* MnTaO4 (P-1), absolute temperature 600 K: r2SCAN+U cubic forces at classical thermal displacements percent of harmonic 20, four phonon percent of heat carrying phonons scattering 8, tunnelling percent of conductivity 15
* potassium nickel phosphate (KNiPO4) (Pna2_1): r2SCAN+U and HSE06 elastic constant (C11) 90.5 GPa, elastic constant (C12) 45.1 GPa, elastic constant (C13) 35.3 GPa, elastic constant (C22) 87.4 GPa, elastic constant (C23) 46.1 GPa, elastic constant (C33) 99.3 GPa
* Li3Pb (Fm-3m): PBEsol+SOC plasma energy 4.8 eV, root mean square Fermi speed 0.71 ×10⁶ m/s, states of both spins at Fermi level 0.32 per eV per atom, electron phonon coupling lambda 0.47, transport electron phonon coupling 0.47, phonon energy below which half of the transport coupling lies 7.8 meV
* NbO2 (P21/c): r2SCAN rms displacement at 298 K (Nb, a) 0.056 Å, rms displacement at 298 K (Nb, b) 0.054 Å, rms displacement at 298 K (Nb, c) 0.052 Å, rms displacement at 298 K (O, a) 0.071 Å, rms displacement at 298 K (O, b) 0.073 Å, rms displacement at 298 K (O, c) 0.070 Å
* CsAuS (Cmcm), at 300 K: r2SCAN+rVV10 median free path (heat carriers) 8.5 nm, median speed (heat carriers) 1.4 km/s, median lifetime (heat carriers) 5.9 ps
* SrAlIO6 (P-31c), at 600 K: r2SCAN cubic forces at classical thermal displacements percent of harmonic 17, four phonon percent of heat carrying phonons scattering 7, tunnelling percent of conductivity 9
* PdB2O4 (I-42d), holes: r2SCAN+SOC (remark: The undoped crystal's own electrons and holes change the coefficient by 10 μV/K or more up to 10¹⁹ per cm³ at 900 K, and the second set's often at heavier doping and lower temperature too. Those values hang on the gap, and on giving electrons and holes the same relaxation time. r2SCAN usually makes a gap too narrow. HSE06 gives these bands a gap of 2.92 eV) Seebeck coefficient at 900 K (doping 1e+18 per cm³) 114 μV/K, Seebeck coefficient at 900 K (doping 1e+19 per cm³) 574 μV/K, Seebeck coefficient at 900 K (doping 1e+20 per cm³) 390 μV/K, Seebeck coefficient at 900 K (doping 1e+21 per cm³) 192 μV/K
* RbHoSe2 (R-3m), conduction-band electrons: HSE06 Seebeck coefficient at 300 K (doping 1e+18 per cm³) -524 μV/K, Seebeck coefficient at 300 K (doping 1e+19 per cm³) -327 μV/K, Seebeck coefficient at 300 K (doping 1e+20 per cm³) -147 μV/K, Seebeck coefficient at 300 K (doping 1e+21 per cm³) -40 μV/K